Simulation summary

Q: What does rev-vdW-DF2 give for an ordered monolayer of the carboxylic acid C3H6O2 (R-COOH → RCOO* + ½ H2, R = ethyl) on bare W(110) surface (3.54 molecules per nm², 1 per cell) (remark: this kind of calculation missed its lab check; such changes were mostly too negative; a carboxylate has bent over, and binds through its carbon too)?
A: The work function shift relative to the uncoated surface is -1.10 eV.